Computed values

We ran r²SCAN on dilithium metasilicate (Li2SiO3) in Cmc2_1 (-3.6% biaxial strain in the (001) plane, other dimensions held) and found that its mean nearest-neighbour distance is 1.688 Å, its shortest O–neighbor distance in the first coordination shell is 1.583 Å and its first-shell O bond distance (max.) is 1.679 Å.

When TaNbO5 in Pmm2 (+3.6% shear strain between [010] and [100]) is calculated with PBEsol, the mean nearest-neighbour distance is 1.884 Å, the shortest Ta–neighbor distance in the first coordination shell is 1.868 Å and the first-shell Ta bond distance (max.) is 2.186 Å.

We ran PBEsol on Li4Ag2ZnGe in R3m (+1.5% uniaxial strain along [0001], other dimensions held) and found that its mean nearest-neighbour distance is 2.667 Å, its shortest Ge–neighbor distance in the first coordination shell is 2.672 Å and its first-shell Ge bond distance (max.) is 2.716 Å.

We ran PBEsol on PdNi3Ge2Si2 in Pm (-1.5% biaxial strain in the (001) plane, other dimensions held) and found that its mean nearest-neighbour distance is 2.311 Å, its shortest Si–neighbor distance in the first coordination shell is 2.216 Å and its first-shell Si bond distance (max.) is 2.680 Å.

When WMo2VTe8 in Pm (+1% biaxial strain in the (001) plane, other dimensions held) is calculated with PBE+D3(BJ), the mean nearest-neighbour distance is 2.720 Å, the shortest Te–neighbor distance in the first coordination shell is 2.660 Å and the first-shell Te bond distance (max.) is 2.832 Å.

We ran PBEsol on ilmenite CoMnO3 (+3% uniaxial strain along [0001], other dimensions held) and found that its mean nearest-neighbour distance is 1.886 Å, its shortest O–neighbor distance in the first coordination shell is 1.870 Å and its first-shell O bond distance (max.) is 2.152 Å.

When Ta3WSi2 in C2 (+1.2% shear strain between [001] and [010]) is calculated with r²SCAN, the mean nearest-neighbour distance is 2.564 Å, the shortest W–neighbor distance in the first coordination shell is 2.549 Å and the first-shell W bond distance (max.) is 3.309 Å.

When V3S4Se2 in P-3m1 (on the lattice of Sn3S4Se2) is calculated with PBE+D3(BJ), the mean nearest-neighbour distance is 2.474 Å and the average V-site bond length (6 nearest neighbors) is 2.497 Å.